DFT results

[NiCl(H₂O)₅]²⁺ dissolved in water, octahedral, S = 1/2; ωB97M-V/SMD//B3LYP-D4 with no outer waters (remark: spin-contaminated); IAO partial charge of Ni 1.49 e; IAO atomic charge of the chlorine ligand -0.33 e; mean IAO partial charge on the H₂O ligands 0.17 e; charge of the most positive hydrogen atom in the intrinsic atomic orbital basis 0.456 e; Ni spin population 1.17